Calculated properties

At the GGA-PBEsol level, ZnSiO3 (zinc metasilicate) (space group Cm, #8) (+2% [001] uniaxial strain, lateral dimensions fixed) shows an electron effective mass m* of 0.31 m₀.

According to MACE-MPA-0 (machine-learned potential), PtPdCo2Si4 (space group Pm, #6) (uniaxial strain ε = -2% along [010]) has a V/N of 13 Å³/atom.